Simulation summary

| Crystal | Method | Remark | Migration barrier of the Ti vacancy (along [1-210]) [eV] | Migration barrier of the Ti self-interstitial (along [1-210]) [eV] | Migration barrier of the Ti self-interstitial (along [10-1-2]) [eV] |
|---|---|---|---|---|---|
| intergranular self-diffusion of titanium along the (101̄1)[12̄10] symmetrical tilt boundary in its hcp phase | PBEsol | the same calculation in r2SCAN missed its lab check | 0.29 | 0.22 | 0.66 |